First-principles data

formula	symmetry	case	functional	remark	result
Zr4CoGa	P4/mcc	-	r2SCAN	-	ρ_calc 7.02 g cm⁻³; energy relative to competing phases 51 meV/atom; cohesive energy per atom 5.37 eV atom⁻¹; DOS at EF 1.02 per eV per atom
Sc6Hf8N15	I4/m	-	r2SCAN	-	cell volume per atom 11.8 Å3/atom
orthorhombic VWMn₂Si₈	#47	-	r2SCAN	-	ρ_calc 6.44 g cm⁻³; energy relative to competing phases 68 meV/atom; cohesive energy per atom 4.95 eV atom⁻¹; DOS at EF 0.13 per eV per atom
tetragonal BaPdSnSe₄	#140	-	r2SCAN	-	magnetization M 0.00 μ_B/atom
tetragonal LaGaSi	#109	-	r2SCAN+rVV10	-	K0 82 GPa
Zr2ON2	Ibca	-	the study of doping limits (r2SCAN, against HSE06's band edges)	-	p-type dopability limit above the valence band edge 2.05 eV; n-type doping limit below the conduction band minimum 0.64 eV; lesser of the p-type doping limit above EV and the n-type doping limit below EC 0.64 eV
monoclinic CaYGaGeO₆ (111̄) surface	#6	-	r2SCAN+rVV10	-	surface formation energy 1.78 J m-2
hexagonal LuNi₂Al₃ (213̄0) surface	#191	no spin	r2SCAN	-	surface formation energy 1.76 J m-2
orthorhombic CuZn₅S₅Br	#26	-	HSE06	-	computed bandgap 2.14 eV
NiCu12Ga3	P63/mmc	-	r2SCAN	-	shear modulus of elasticity 54 GPa; Young's modulus 144 GPa
Ge4TeSe3	Pmn21	-	HSE06	-	computed bandgap 0.88 eV
orthorhombic CuTe₂O₄I	#29	-	r2SCAN+rVV10	with spin-orbit coupling	energy relative to competing phases 31 meV/atom